Simulation summary

1. low-density a-InGaZnO4 model with ρ = 4.75 g·cm⁻³, O atom (bonded to 1 In, 1 Ga and 1 Zn; 2.69 Å from the defect) at interstitial H (charge -1; as a hydroxyl; nearest metals Ga at 2.4 Å, In at 2.5 Å, In at 2.6 Å, In at 2.8 Å and Ga at 3.0 Å): HSE06 on r²SCAN geometries (remark: such values missed their lab check; a learned potential made the glass; it may ionize in a larger cell; metals trap two of the electrons, and in HSE06 such forms are almost never as stable as charge +1; the sign means little, as η is near 1) nuclear quadrupole coupling constant C_Q of ¹⁷O -5.42 MHz